{"compound": "bare GaAs(110)", "system": "etch step *GaF + HF(g) → *GaF-F + H (on 1 As) (HF splitting its H-F bond; once the site has reacted with 1 HF), 1.35 nm² cell", "method": "r2SCAN+rVV10", "vibrational zero-point correction to ΔE_ads of the unreacted molecule [eV]": 0.02}
{"compound": "(100) surface of Si0.5Ge0.5 in the 2×1 reconstruction with one H at each end of every dimer", "system": "etch step (*GeH)(*Si)2SiH + H2O2(g) → (*Si)2SiH(OH) + *GeH(OH) (H2O2 breaking the Si-Ge dimer bond), reactant geometry at Si: r(Si–H) = 1.49, r(Si–Si) = 2.35 and 2.36, r(Si–Ge) = 2.46 Å, scissile bond 2.46 Å, A_cell = 1.22 nm²", "method": "r2SCAN+rVV10", "remark": "one random arrangement of the alloy", "vibrational zero-point correction to ΔE_ads of the unreacted molecule [eV]": 0.03, "zero-point energy correction to the reaction energy relative to the separated reactants [eV]": 0.06}
{"compound": "(101) surface of α-cristobalite SiO2 with 4.9 Q³ silanols per nm²", "system": "reaction O-Zr(NEtMe)3* + H → O-Zr(NEtMe)2(NMeCHMe)* + H2 (hydrogen abstraction by a radical; following O-H* + Zr(NEtMe)4 → O-Zr(NEtMe)3* + HNEtMe; the grafted Zr is bonded to one O and one OH of the surface), in-plane supercell area of 1.63 nm²", "method": "r2SCAN+rVV10", "remark": "no other adsorption site was searched", "ΔZPE_ads (pre-reaction state) [eV]": 0.07}
{"compound": "fluorinated monoclinic ZrO2(-111), with 18.0 F per nm²", "system": "ligand transfer F* + TiCl4 → Cl* + TiFCl3, which hands Cl to a top Zr atom (originally bonded to 5 F and 3 O; already with 2 Cl in place of as many F), 1.33 nm² cell", "method": "r2SCAN+rVV10", "remark": "other bonds change too; the starting surface has a lower form; the surface is metastable, as it has a lower form", "change in zero-point energy on adsorption, before reaction [eV]": 0.03}
{"compound": "uncovered TiN(100) surface", "system": "reaction Ta(NtBu)(NEt2)3 → Ta(NtBu)(NEt2)2* + NEt2* (dissociative adsorption), A = 1.16 nm² per surface cell", "method": "r2SCAN+rVV10", "zero-point vibrational contribution to ΔE_ads in the pre-reaction state [eV]": 0.00, "ZPE correction to the reaction energy, separated reactants → product [eV]": -0.02}
{"compound": "hydroxylated monoclinic HfO2(-111), with 2.3 terminal OH and 2.3 bridging OH per nm²", "system": "reaction O-TaCl4* + H2O → O-TaCl3(OH)* + HCl (co-reactant's ligand exchange; following O-H* + TaCl5 → O-TaCl4* + HCl; the grafted Ta is bonded to two O of the surface), 1.31 nm² cell", "method": "r2SCAN+rVV10", "remark": "includes a rearrangement of the surface; the reference surface relaxed to a lower form; the surface rearranged as it relaxed", "ΔZPE_ads (pre-reaction state) [eV]": 0.11}
{"compound": "(100) facet of LiF", "system": "ligand transfer F* + SiFCl3 → Cl* + SiF2Cl2, which hands Cl to a top Li atom (originally bonded to 5 F), surface area of 1.18 nm² per cell", "method": "r2SCAN+rVV10", "change in zero-point energy on adsorption, before reaction [eV]": 0.01, "ZPE(separated products) − ZPE(separated reactants) [eV]": 0.01}
{"compound": "β-Si3N4(0001) with NH2 at 6.0 × 10¹⁴ cm⁻² and NH at 6.0 × 10¹⁴ cm⁻²", "system": "reaction N-InMe2* + N2H4 → N-InMe(NHNH2)* + CH4 (co-reactant's ligand exchange; following N-H* + InMe3 → N-InMe2* + CH4; the grafted In is bonded to one N and two NH2 of the surface), in-plane supercell area of 1.50 nm²", "method": "r2SCAN+rVV10", "remark": "includes a rearrangement of the surface; other bonds change too", "ΔZPE_ads (pre-reaction state) [eV]": 0.00}